Computed values

With r2SCAN+rVV10, we obtain for the band of the bend of OH bonded to Si (mixed with the Si-O stretch of OH bonded to Si; motion of the slab's own bonds; the 3rd highest in wavenumber of 3 such; 2 modes per cell) at the reacting site before the step Hf-O-H* + HfCl4 → Hf-O-HfCl3* + HCl (earlier: HfCl4 binds at O-H and loses Cl as HCl, then H2O replaces the grafted group's Cl with OH, releasing HCl (three times)) on α-cristobalite SiO<sub>2</sub>(101) surface with 4.9 single silanol groups per nm² (slab model with a cell area of 1.6 nm²) (remark: not checked against measurements) an infrared band strength per cell for out-of-plane polarisation of 54 km/mol.